formula & space group & functional & result \\
\hline
ordered BaPt$_3$Ge$_{0.5}$Si$_{0.5}$ & C2/m & r²SCAN & bulk modulus B$_0$ 116 GPa \\
AsHgSb & R3m & r2SCAN+rVV10 & n(As 4s) per atom summed over filled states 1.8; occupied As 4s band center relative to the Fermi level -11.22 eV; n(As 4p) per atom summed over filled states 3.5; occupied As 4p band center relative to the Fermi level -3.89 eV \\